Task: estimate the LC-ωPBE result for orthorhombic CsSnI$_{3}$ [Pnma] (at the r2SCAN+rVV10 geometry) (remark: it relaxed far from the starting structure).
Answer: calculated lowest direct bandgap 4.70 eV

Task: estimate the PBE0 result for Rb3Ta2AsS11 [Cc] (on the r2SCAN+rVV10 structure).
Answer: calculated lowest direct bandgap 3.57 eV
As measured, it has an optical gap of 2.21 eV (powder, electronic absorption spectroscopy).

Task: estimate the r2SCAN0 result for defect chalcopyrite HgGa2Se4 [I-4] (on the r2SCAN+rVV10 structure).
Answer: calculated lowest direct bandgap 2.75 eV
In experiments on it, the smallest direct gap is 1.95 eV (thiogallate, 300 K, optical).

Task: estimate the HSE06, corrected for spin-orbit coupling result for monoclinic Bi$_{2}$CdS$_{4}$ [C2/m].
Answer: calculated lowest direct bandgap 1.90 eV